PbSn4Te5 (lead tin telluride) [I4/mmm] was studied in DFT-PBEsol, where its lattice parameter a equals 4.465 angstrom, its unit-cell parameter c equals 31.53 angstrom, its density ρ equals 6.972 g/cm^3 and its average nearest-neighbor distance equals 3.133 angstrom.